According to r²SCAN+D3(BJ), Ga8SeS7 [Cm] has a cell volume per atom of 22 Å³/atom.